Calculated properties

## hydroxylated (101) face of α-cristobalite SiO2 with 4.9 OH nm⁻² present as single silanols, band of the C-O stretch of CO bonded to Ru (the lower in wavenumber of 2 such; one mode per cell) at the reacting site after the step O-H* + RuCpEt(CO)2 → O-Ru(C5H5)(CO)2* + C2H6, 1.6 nm² supercell
DFT (PBEsol) results
remark: the product may have lower forms
average interatomic distance in the bonds that stretch: 1.160 angstrom

## gaseous SeBr3, name: selenium tribromide
binary-encounter-Bethe (BEB) theory on Hartree-Fock orbitals with an ωB97M-V threshold results
remark: this method missed its lab check
peak electron-impact total ionization cross section (TICS): 15.5 Å²

## amorphous InGaZnO_x (In/Ga/Zn molar ratio 10/1/1), O atom (bonded to 3 In; 3.03 Å from the defect) at an O vacancy with one H 3.6 Å away (charge -1; as H on metal; the missing O was bonded to 3 In and 1 Zn; the metals nearest to the vacant site are In at 1.7 Å, In at 2.0 Å, In at 2.3 Å, In at 3.5 Å and In at 3.9 Å)
LAK on r2SCAN geometries results
remark: such values missed their lab check; a learned potential made the glass; it may ionize in a larger cell; metals trap two of the electrons, and in HSE06 such forms are almost never as stable as charge +1
¹⁷O quadrupole coupling C_Q (eQV_zz/h): 2.59 MHz

## Ta replacing Si at the (114)[1-10] STGB in C11b WSi2, areal solute density 1/0.82 nm⁻²
RPBE results
remark: not checked against measurements; the fracture surfaces are metastable
change in ideal work of separation per segregant atom, Rice-Wang thermodynamic model, segregant remaining at its as-fractured site (negative if embrittling): 0.32 eV

## amorphous Si3N4 substrate covered with NH2 at 4.3 per nm² and NH at 4.3 per nm², etch step (*N)2(*NH)Si(NH2) + HF(g) → (*N)2(*NH)SiF + NH3(g) (HF replacing NH2), at the Si atom initially coordinated to four N atoms at 1.71, 1.71, 1.81 and 1.85 Å, breaking the 1.71 Å bond, 1.16 nm² supercell
r2SCAN+rVV10 results
remark: this method missed its lab check on barriers; a proton is already shared or passed in the adsorbed state; its edge-sharing tetrahedra may be unusually reactive; one patch of a glass that a learned potential made; one site of one small amorphous model; other bonds change too; the surface is metastable, as it has a lower form
activation energy Ea with respect to the adsorbed reactant state: 1.05 eV

## Th diffusion along the coincidence interface of Ir(111) with bcc Ta(110), 6:5 interface supercell, azimuthal rotation 19.5°, misfit strain of 0.8% and -1.3% taken up by Ta
RPBE results
remark: the same calculation in r2SCAN missed its lab check; an idealized interface
E_segr vs the solute in its ground-state site in bulk Ir (<0 = bound): -0.65 eV

## P21/c-phase HfO2 with 12.5% of cation sites La, 6.25% of cation sites Si and 3.12% of O sites vacant to compensate charge, unstressed, disorder represented by a single Hf26La4Si2O62 quasirandom cell
r2SCAN+rVV10 results
remark: not checked against measurements; a more distorted form of the stress-free monoclinic phase is lower
energy relative to the polar orthorhombic Pca2_1 phase: 23.9 meV per formula unit

## non-crystalline Al2O3 on (001)-oriented In2O3 in the bixbyite structure, O atom (bonded to 3 Al at 1.82 to 1.97 Å; 3.2 Å from the defect's centre; 2.3 Å into the amorphous Al2O3 from the interface) at an O vacancy with added Cl (charge +1; 2.1 Å into the amorphous Al2O3 from the interface) in a stack
PBEsol ΔSCF on HSE06 geometries results
remark: atoms' shifts narrowly missed their lab check; one small model of the interface; includes a wider rearrangement of the stack; includes this model's interface dipole
core-level O 1s binding-energy shift (relative to the mean line inside the bixbyite In2O3 without the defect): 1.01 eV
initial-state part of the O 1s shift (relative to the mean line inside the bixbyite In2O3 without the defect): -0.12 eV
final-state (screening) part of the O 1s shift (relative to the mean line inside the bixbyite In2O3 without the defect): 1.13 eV

## amorphous InGaZnO_x (In/Ga/Zn molar ratio 2/1/3), O atom (bonded to 1 In and 2 Zn; 3.77 Å from the defect) at an O vacancy (charge +2; the missing O was bonded to 1 Ga and 2 Zn; nearest metals Zn at 2.0 Å, Ga at 2.4 Å, Zn at 2.7 Å, Zn at 2.8 Å and Ga at 3.3 Å)
DFT (r2SCAN) results
remark: not checked against measurements; a learned potential made the glass; includes a lasting rearrangement of the glass; without the cell's charged background, about 0.2 eV higher per unit of positive charge; with the core hole its sign may differ
initial-state O 1s core-level binding energy shift relative to the O average in the defect-free film: -0.19 eV
initial-state O 1s core-level binding energy shift relative to the same atom in the defect-free structure: 0.48 eV

## (Be, Sn)-codoped GaN in the rocksalt structure (12.5% and 12.5% of cation sites, respectively), unstressed, disorder represented by a single Ga36Be6Sn6N48 quasirandom cell
DFT (r2SCAN) results
remark: not checked against measurements
unit-cell parameter a: 4.287 angstrom

## AlN with dual cation substitution by Mg (8.33%) and Hf (8.33%) in the layered-hexagonal (h-BN-type) phase, layers held planar, on a wurtzite-phase (0001) template at -1% epitaxial strain, single quasirandom Al40Mg4Hf4N48 supercell
DFT (r2SCAN) results
remark: not checked against measurements
energy relative to the wz film: 401.1 meV per formula unit

## o-Hf0.5Zr0.5O2 layer with TiN(111) contacts on both sides and a surplus of 5.6 O atoms per nm², N atom (bonded to 5 Ti at 1.96 to 2.11 Å; 2.2 Å from the defect's centre; 1.1 Å into the electrode from the electrode's outer plane that the polarization points towards) at a Ti vacancy (2.3 Å into the electrode from the electrode's outer plane that the polarization points towards) in a stack
r2SCAN ΔSCF results
remark: atoms' shifts narrowly missed their lab check; one small model of the interface; the oxide has a head-to-head domain wall
N 1s BE (vs. EF, calibrated to one measured line): 397.09 eV
N 1s core-electron binding energy (CEBE) minus its mean inside the electrode without the defect: 0.12 eV

## distorted cubic TaN(100) without adsorbates, C atom (bonded to N and 2 C; one of 2 alike) of intact adsorbed benzotriazole, adsorbate coverage of 0.65 per nm²
PBEsol ΔSCF on r2SCAN+rVV10 geometries results
remark: not checked against measurements; the thin slab distorts; the surface is metastable, as it has a lower form; the slab is probably too thin, so it may be 0.4 eV off
core-level C 1s binding-energy shift (relative to C bonded to N and 2 C in gaseous benzotriazole, a mean over 2 such atoms, after adding the adsorbate-free surface's work function): -2.27 eV

## reaction AlH(Me-amd)* → Al(Me-amd)* + H* on Al-terminated NiAl(100), Me-amd: N,N'-dimethylacetamidinate
rev-vdW-DF2 results
remark: this method puts whole depositions too far uphill
surface reaction energy ΔE, each adsorbate in its own cell: -0.11 eV

## (0001) facet of LaF3, ligand transfer F* + SiF2Cl2 → Cl* + SiF3Cl, which hands Cl to a top La atom (originally bonded to 9 F), surface unit cell of 1.33 nm²
r2SCAN+rVV10 results
remark: other bonds change too
new chlorine–lanthanum bond length in the product: 2.92 angstrom

## Al in Fm-3m, randomly distributed substitutional Re on Al sites, mean over directions with stationary atoms, 2.9 defects for every 100 sites of the host lattice
LDA + Kubo-Greenwood on PBEsol geometries results
electrical resistivity in the T → 0 limit: 19.0 μΩ·cm
specific residual resistivity of the defects ρ0/c: 6.6 μΩ cm per % of sites

## HfN in Fm-3m, sheared along [11-2] on (111), cell otherwise free to relax
DFT (r2SCAN) results
remark: this method missed its lab check; in r2SCAN an instability sets in before the peak
τ_ideal (true shear stress, first peak): 42.7 GPa
τ_ideal/G: 0.214

## Ge(111), with one H on each top Ge atom, reaction Ge-H* + AlMe3 → Ge-AlMe2* + CH4 (ligand exchange on a hydrogen-ended surface), surface cell area 1.25 nm²
ωB97M-V//r2SCAN+rVV10 results
remark: not checked against measurements
E_ads of the unreacted molecule (negative = bound): -0.47 eV
energy of reaction between isolated reactants and isolated products: -0.87 eV
energy of reaction from isolated reactants to adsorbed products, before any product desorbs: -1.08 eV
desorption energy E_des (gaseous product): 0.21 eV

## O-vacancy defect near the HfO2(100) (orthorhombic)/SiO2 (amorphous) interface, at a depth of 2.1 Å in amorphous SiO2 from interface 2, 2-fold coordinated by Si
HISS results
remark: one site in one model; a metastable level in HSE06; not converged with the cell's size; the same calculation in HSE06 missed its lab check
ε(+2/+1) above the valence band of orthorhombic-phase HfO2: 3.02 eV

## zero-bias MIM junction of FE Hf0.5Zr0.5O2(001) (Pca2_1) with W(110) on both sides, 8 cation planes thick, ordered alloy, bcc W strained to fit the film, abrupt single-domain model, polarization counted from cubic fluorite, with Sr in place of all the outermost cations and 1 O removed for each outermost cation at its top interface, polarized toward the top interface
TASK on r2SCAN+rVV10 geometries results
remark: not checked against measurements; the film became distorted at an interface
out-of-plane internal field E_int in the film (positive if parallel to the polarization): 3.6 MV/cm

## the reaction C2H5* → C2H4* + H* on Al-terminated Al3Ta(110) precovered with 4.3 C2H5 per nm², 1.4 nm² cell
optB88-vdW//rev-vdW-DF2 results
remark: not checked against measurements
surface reaction energy ΔE, each adsorbate in its own cell: 0.37 eV

## wz-AlN with a cation-site Y concentration of 33.3%, (0001) thin film, in-plane biaxial strain -3%, one Al32Y16N48 quasirandom supercell, homogeneous ferroelectric switching along the path through the planar h-BN-like configuration
r2SCAN+rVV10 results
Psp (half the switching charge along c): 123.2 μC/cm²
mean anion–cation relative displacement: 1.289 angstrom
anion effective charge Z_eff averaged over its displacement: -2.90 e

## bare tetragonal SrTiO3(001), SrO-ended, ordered monolayer of the sulfonic acid C4H10O3S (R-SO3H → RSO3* + H*, R = butyl, H* on a surface anion), 4.95 molecules per nm², 3 per cell
BEEF-vdW on rev-vdW-DF2 geometries results
remark: this kind of calculation missed its lab check; such changes were mostly too negative
ΔWF upon coating (vacuum-level offset, band bending not included): 2.11 eV

## AlH2(iPr-amd) adsorbed on Al-terminated Ni2Al3(10-11), iPr-amd: N,N'-diisopropylacetamidinate
rev-vdW-DF2 results
adsorption-induced change in zero-point energy: 0.01 eV
net charge of the adsorbed species by Bader analysis: -1.81 e
ΔΦ_ads at an area of 1.93 nm² per adsorbate: -0.47 eV
harmonic ν_max of the adsorbate: 3036 cm^-1

## intermediate in the aqueous cleavage of the Si-O bond of Si(OH)3-OH by acetic acid, 3 further explicit waters, etchant at 1 mol/L, associative path; at this point: adduct
B3LYP-D4/C-PCM results
Si-O bond distance (bond to the leaving group): 1.844 angstrom

## the aqueous cleavage of the Si-N bond of Si(CH3)(NH2)2-NHSiH3 (a cluster model of SiCN) by H3PO4 with H3O⁺, 3 further explicit waters, etchant at 1 mol/L, its parts already together, associative path
r2SCAN-D4/SMD//B3LYP-D4 results
remark: this method missed its lab check; probably overstates the barrier, as another protonated group would leave first; ωB97M-V's Si-N barriers are far below those from measured etch rates
Gibbs free energy barrier at 25 °C (largest rise from the reactants or any preceding minimum): 43.2 kJ/mol
log10 of the Eyring rate constant per bond (s⁻¹) at 25 °C and 1 M preassociated etchant: 5.2

## a-Hf2Si2O5N2, reaction Hf-O + H2 → Hf-H + H-O of one molecule with one Hf-O bond, at one 2.11 Å bond picked for a low product, with the attacked Hf bonded to 4 O and 2 N, and the leaving O to 3 Hf at angles of 91° and 122° to the bond
r2SCAN+rVV10 results
remark: not checked against measurements; a learned potential made the glass; the search is unsure in glasses with a metal
E(pre-reaction complex) − E(empty glass) − E(free molecule): 0.83 eV

## Ga-O bond cleavage by HCl in aqueous solution in Ga(OH)2(H2O)-OZn(OH)(H2O)2 (a cluster model for In, Ga, Zn or Sn oxides such as IGZO or ITO), 1 M pre-complexed etchant, +3 explicit H2O, new metal-ligand bond forms first
PBE0-D3(BJ)/SMD//B3LYP-D4 results
remark: this method missed its lab check; the change with temperature is unreliable; the metal has fewer neighbors than in many solids, so may react far more easily than its film; the metal may hold too few waters; ωB97M-V's barriers on metals are below measured ones; forms with a further bridge, which can be much lower, were left out
log10 of the Eyring rate constant per bond (s⁻¹) at 80 °C and 1 M preassociated etchant: 6.0

## Al3Hf in I4/mmm, freestanding (112) thin film (t = 3.05 nm), D0₂₂ structure, 13 atomic layers
RPBE on rescaled r2SCAN geometries results
remark: not checked against measurements
formation energy per atom relative to the parent bulk crystal at 0 K: 0.100 eV per atom
excess energy per unit nominal surface area at 0 K: 1.40 J m-2

## wurtzite AlN in P63mc, Re on Al's site, net spin 1 μB at charge +3 and 2 μB at charge +2
DD-r2SCAN results
remark: such values missed their lab check
vertical photoluminescence energy for electron capture at charge +3: 4.95 eV
vertical photoionization energy for electron emission from charge state +2: 6.53 eV
vertical photoluminescence energy for hole capture at charge +2: 0.12 eV
E_opt (vertical), hole photoionization to the valence band from charge +3: 1.70 eV

## SiN(CH3)2 surface species on ScSi(010) with Sc and Si in the topmost layer (axis lengths c < a < b)
rev-vdW-DF2 results
minimum bond length from adsorbed-species nitrogen to surface scandium: 2.32 angstrom
shortest adsorbate-surface Si-Si bond length: 2.32 angstrom
minimum bond length from adsorbed-species silicon to surface scandium: 2.86 angstrom
C–N bond distance in the adsorbate: 1.48 angstrom
N–Si bond distance in the adsorbate: 1.92 angstrom

## TiRuP in P-62m, (10-10) top surface, current in that plane and perpendicular to [0001], single crystal with fully diffuse surfaces
RPBE + a Boltzmann size-effect model results
remark: not checked against measurements; its bulk resistivity comes from a calculation that missed its lab check; the phonons aren't converged; the lattice has imaginary phonons at 295 K in one or more functionals; the mean free path is too short for Boltzmann transport to be reliable
film resistivity ρ at t = 5 nm, T = 295 K: 825 μΩ·cm
film resistivity ρ at t = 10 nm, T = 295 K: 812 μΩ·cm
film resistivity ρ at t = 20 nm, T = 295 K: 806 μΩ·cm